* ordered AlSb0.75P0.25 (P-43m, cubic): PET-MAD-S 1.6 (machine-learned potential) V/N 27.0 A^3/atom
* beta-NaFeO2-type MgSiN2, molybdenum incorporated on the magnesium sublattice, on 1 of 8 sublattice sites: PBEsol net μ_spin per cell 2 μ_B, largest atomic spin magnetic moment 1.030 μ_B
* Fe2Pd7 (Fmmm, orthorhombic), (010)-oriented surface, film 11.3 angstroms in thickness: HSEsol N(E) within ~0.2 eV of EF 0.338 states/eV per atom, spin polarization near the Fermi level -36.24 %, largest atomic spin magnetic moment 3.820 μ_B
* ScPS4 (P-1, triclinic), atomically thin sheet, 2L: r2SCAN+D3(BJ) (remark: doubtful: the result may have an error that comes from the set-up or the analysis) average electron effective mass 1.23 m_0
* Zn3Ga2Ge3N8 (P-4, tetragonal), neutral germanium monovacancy (site 2 of 2), vs. pure elements, 32 atoms/cell: LDA (remark: doubtful: it includes the strain energy of another functional's geometry) defect formation enthalpy ΔHf 8.39 eV
* NaLi2CrO4 (I-42m, tetragonal), calcium incorporated on the sodium sublattice, on 1 of 4 sublattice sites: PBEsol N(E) within ~0.4 eV of EF 0.318 states/eV per atom, spin polarization near the Fermi level 99.85 %, net μ_spin per cell 5 μ_B, largest atomic spin magnetic moment 1.021 μ_B
* Ba4CaZn, slab model of the (101) surface, ca. 8 Å thick, in the ordered crystal's own setting: r²SCAN computed energy gap 0.00 eV
* Sn2NiF6 (P-3), sheet, 1 layer: rVV10 conduction band minimum below the vacuum level 4.88 eV
* CoCu7 (P2_1/m, monoclinic): r²SCAN net spin moment 0.23 μ_B/atom
* ordered Zr0.5Ti0.5AsTe (Imm2, orthorhombic): HISS computed energy gap 0.00 eV
* Ta2Nb2W5 (Immm, orthorhombic): PET-OMat-S (machine-learned potential) V/N 17.0 A^3/atom
* HfMoGe (Pnma, orthorhombic): r²SCAN N(E) within ~0.4 eV of EF 0.417 states/eV per atom
* BaNiO3 (P6_3mc, hexagonal), rhenium incorporated on the nickel sublattice, on 1 of 6 sublattice sites: PBEsol+U net μ_spin per cell 3.001 μ_B, largest atomic spin magnetic moment 1.578 μ_B
* La2Ni3AuAs4 (P-4m2, tetragonal), neutral gold monovacancy, vs. pure elements, 40 atoms/cell: OFR2 (remark: doubtful: it includes the strain energy of another functional's geometry) defect formation enthalpy ΔHf -0.09 eV
* SrMoO4 (Cmcm, orthorhombic), (100)-oriented surface, film 7.6 angstroms in thickness: HSE12 computed direct gap Eg,dir 6.381 eV
* ScPt2Zn (P4/mmm, tetragonal), (110)-oriented surface, film 4.7 angstroms in thickness: vdW-DF N(E) within ~0.2 eV of EF 0.350 states/eV per atom
* ordered PbSbO2I0.5Cl0.5 (Amm2, orthorhombic): MACE-MPA-0 (machine-learned potential) Voigt–Reuss–Hill shear modulus 9.27 GPa, Young's modulus (Voigt–Reuss–Hill average) 25.74 GPa, maximum zone-centre phonon frequency ω_max of the modelled cell 531.9 cm-1, energy of mixing ΔE_mix (reference states: PbSbO2I and PbSbO2Cl, both in space group Cmcm) 9.090 meV atom⁻¹, polycrystalline Poisson's ratio ν (Hill average) 0.389, speed of sound (longitudinal, polycrystalline) 2.733 km s⁻¹
* CuTiGe (I4/mmm, tetragonal): HSE12 computed energy gap 0.00 eV
* Nb14VPt (P4/mmm, tetragonal), neutral niobium monovacancy (site 4 of 5), vs. pure elements, 32 atoms/cell: r2SCAN+D3(BJ) defect formation enthalpy ΔHf 3.42 eV
* IrCu (C2/m, monoclinic), (100)-oriented surface, film 10.7 angstroms in thickness: r²SCAN electron work function 5.17 eV
* FrAuI2Cl (I4/mmm, tetragonal): PET-MAD-S 1.6 (machine-learned potential) (remark: without LO-TO splitting) top zone-centre optical mode 317 cm-1
* Y6As3TeS2 (C2/m, monoclinic), neutral yttrium monovacancy (next to 3 As, 1 S and 2 Te), 36-atom simulation cell: r²SCAN N(E) within ~0.4 eV of EF 0.275 states/eV per atom
* HfMnIrRh (F-43m, cubic): HISS computed energy gap 0.00 eV
* Rh4InSn6 (I-42m, tetragonal): r2SCAN+SOC N(E) within ~0.4 eV of EF 0.356 states/eV per atom